LiH3O2 in No. 12, neutral point defect Va_H (site 2 of 2), 48-atom supercell, referenced to the pure elements
functional: r2SCAN+D4
remark: doubtful: it includes the strain energy of another functional's geometry
formation energy: 3.08 eV

ScIn2Hf4N7 in No. 12, neutral point defect Va_Hf (site 1 of 2), 28-atom supercell, referenced to the pure elements
functional: DFT (PBEsol)
formation energy: 2.62 eV

Hf2Mn3Fe in No. 166, neutral point defect Mn_Fe, 24-atom supercell, referenced to the pure elements
functional: HSE06 hybrid DFT
remark: doubtful: it includes the strain energy of another functional's geometry
formation energy: 0.66 eV

Cd6HgS5Se2 in R3m, neutral Se vacancy (next to 1 Cd and 3 Hg), 42-atom cell, from the pure elements
functional: vdW-DF-cx
remark: doubtful: it includes the strain energy of another functional's geometry
formation energy: 1.47 eV